| Crystal | Symmetry | System | Method | Remark | Result |
|---|---|---|---|---|---|
| Mg2Cd2S3Se | Amm2 | - | MACE-MPA-0 (machine-learned potential) | - | bulk modulus 50 GPa |
| fischesserite Ag3AuSe2 | - | Au-site Pb (Pb_Au), sublattice concentration 1/4 | hybrid DFT (HSE06) | doubtful: it includes the strain energy of another functional's geometry | substitution energy 1.5 eV |
| ZrTiTe4 | P2/m | Te-site S (S_Te) (next to 1 Ti and 2 Zr), sublattice concentration 1/16 | r²SCAN+D3(BJ) | - | lattice constant a 6.627 Å; lattice constant b 3.864 Å; lattice constant c 6.702 Å; mean distance from the doped site to its 3 nearest neighbours 2.504 Å; change in volume per atom -0.995 % |
| hexagonal ZrO | - | Zr-site Re (Re_Zr) (3-fold site), sublattice concentration 1/18 | hybrid DFT (HSE06) | - | substitution energy 6.3 eV |